First-principles data

Q: What does PET-MAD-S 1.6 (machine-learned potential) give for CdLi5 (space group P-62m)?
A: The elastic constant C44 is 8.22 GPa, the Poisson's ratio (Hill average) is 0.265, the longitudinal speed of sound in a polycrystal is 3.930 km/s, the transverse speed of sound in a polycrystal is 2.222 km/s and the elastic Debye temperature is 278.1 K.